According to DFT (PBEsol), PbZnTe2 (lead zinc telluride) (R3m, rhombohedral) has a volume of 35.4 Å³/atom.

According to PET-MAD-S 1.6 (machine-learned potential), CoNiB2 (cobalt nickel boride) (Amm2, orthorhombic) has a volume of 7.7 Å³/atom.

According to SevenNet-0 (machine-learned potential), In5AlP6 (indium aluminum phosphide) (Cm, monoclinic) (+3% [001] uniaxial strain) has a volume of 25.7 Å³/atom.

At the DFT (PBE) level, Ba3TaTi2O9 (barium tantalum titanium oxide) (P4/mmm, tetragonal) (-3% [110] uniaxial strain) shows a volume of 13.4 Å³/atom.

According to DFT (PBEsol), SrZn2As2 (strontium zinc arsenide) (P-3m1, trigonal) has a volume of 21.8 Å³/atom.

At the DFT (PBE) level, Hf3Ta2NbC6 (hafnium tantalum niobium carbide) (C2/m, monoclinic) (+1% biaxial strain parallel to (001)) shows a volume of 12.0 Å³/atom.

According to GFN1-xTB (tight binding), W3MoS4Se4 (Pmm2, orthorhombic) (pressure: 0.5 GPa) (remark: doubtful: it relaxed to a cell whose proportions differ from the given one's by over 8%) has a volume of 17.8 Å³/atom.

At the DFT (r2SCAN) level, YSc4N5 (yttrium scandium nitride) (I4/m, tetragonal) shows a volume of 12.1 Å³/atom.